First-principles data

## SnPbSSe(010) surface (P2$_{1}$/m), film thickness 8.4 Å
TM results
electron affinity (EA): 3.45 eV

## La2Ti2O7 (C2/m), (110) surface, 11.6 Å film
DFT (PBEsol) results
electron affinity (EA): 2.10 eV

## Li2TeF6 (P-31m), (10-11) surface, 9.6 Å film
DFT (r2SCAN) results
electron affinity (EA): 2.88 eV

## CsSrBr$_{3}$ (cesium strontium bromide) (R3c), (11$\bar{2}$0) facet, film thickness 8.4 Å
SCAN+rVV10 results
electron affinity (EA): 1.97 eV